Calculated properties

We ran r²SCAN on rhombohedral Ta3InC2S2 (space group R-3m) and found that its magnetization M is 0.00 μB/atom.